We ran mBEEF on scandium iridium oxide (Sc₆IrO₁₂) (space group R3̄, rhombohedral) and found that its magnetic moment is 0.16 μ_B/atom. We ran HSE06 on yttrium manganese germanide (YMnGe) (space group P4/nmm, tetragonal) and found that its magnetic moment is 1.21 μ_B/atom. We ran WC on intermetallic Ti₂CrIr (space group Fm3̄m, cubic) and found that its magnetic moment is 0.14 μ_B/atom. When YMnAu4 (space group P4/mmm) is calculated with LDA, the magnetic moment is 0.66 μ_B/atom. When Cs₂Fe₄Sb₃P (space group Amm2, orthorhombic) is calculated with AM05, the magnetic moment is 0.31 μ_B/atom. When magnesium nickel bromide (Mg₂NiBr₆) (space group C2/m, monoclinic) is calculated with LDA, the magnetic moment is 0.22 μ_B/atom. When Co5GaBC (space group Imm2) is calculated with HSEsol (remark: doubtful: it relaxed to a cell whose proportions differ from the given one's by over 8%), the magnetic moment is 0.83 μ_B/atom. We ran AM05 on a (001)-oriented slab of scandium vanadium antimonide (ScVSb) (~13 Å thick, indexed on the ordered crystal's axes, outermost Sc replaced by Zr) and found that its magnetic moment is 0.05 μ_B/atom. We ran r²SCAN on the (100) surface plane of intermetallic MnPdNiGa (space group I4̄m2, tetragonal) (9.5-Å-thick slab) and found that its magnetic moment is 1.16 μ_B/atom. When the (112̄0) surface plane of lanthanum iron silicide (LaFe₂Si) (space group R3m, rhombohedral) (7.8-Å-thick slab) is calculated with HSE12s, the magnetic moment is 1.29 μ_B/atom. When WCoGe (space group P-62m) is calculated with r²SCAN, the magnetic moment is 0.51 μ_B/atom. When the (001) surface plane of intermetallic MnPd₄ (space group I4/m, tetragonal) (7.8-Å-thick slab) is calculated with HLE17 (remark: not the ground state), the magnetic moment is 1.03 μ_B/atom.